First-principles data

At the DFT-r2SCAN level, Li₄Ca(BO₃)₂ (space group #58) (T = 300 K) shows a κ_L,a of 3.8 W m⁻¹ K⁻¹, a κ_ph ∥ b of 4.1 W m⁻¹ K⁻¹ and a LTC along the c-axis of 5.3 W m⁻¹ K⁻¹. According to r2SCAN + SOC, free holes in SrHf(AsO₄)₂ (space group #12) has a 900 K Seebeck coefficient when doped to 1e+18 carriers per cubic centimeter of 826 uV/K, a 900 K Seebeck coefficient when doped to 1e+19 carriers per cubic centimeter of 627 uV/K, a 900 K Seebeck coefficient when doped to 1e+20 carriers per cubic centimeter of 429 uV/K and a 900 K Seebeck coefficient when doped to 1e+21 carriers per cubic centimeter of 229 uV/K.